Simulation summary

YCo4Au3O12 (Im-3)
functional: r2SCAN+U
V_zz(Y): 0.00 ×10²¹ V/m²
V_zz(Co): -1.37 ×10²¹ V/m²
EFG asymmetry parameter η at the Co site: 0.00
absolute value of the nuclear quadrupole coupling constant of cobalt: 13.9 MHz
highest ν_NQR(Co): 2.97 MHz
V_zz(O): -13.3 ×10²¹ V/m²